Simulation summary

Formula; Space group; Theory; Result
LaPdAgAl2; P4/nmm, No. 129; DFT-r2SCAN; "bare intraband plasma frequency ħω_p 4.48 eV; minimum Drude plasma frequency over polarization directions 3.44 eV; energy of the lowest plasmon mode 11.76 eV; plasmonic FOM (−Re ε/Im ε) at 633 nm 0.52; solar absorptance of an opaque sample 36 %; light transmittance τ_v of a 10 nm layer 34 %"
MnGaAlO4; Cmcm; r²SCAN+U; "rate of change of the band gap with pressure -20.0 meV/GPa; calculated V(dE_g/dV) 2.95 eV; calculated a_V (lowest direct gap) 2.96 eV; fractional change in magnetic moment per fractional change in volume 0.07; incompressibility K 147 GPa"
HfNb5; Cmmm, No. 65; DFT-r2SCAN; atomic volume 18.7 Å³ per atom
Zr5Fe4Ir; P4/mmm, No. 123; DFT-r2SCAN; "avg. Bader charge (Zr) 1.32 e; avg. Bader charge (Fe) -1.20 e; avg. Bader charge (Ir) -1.76 e"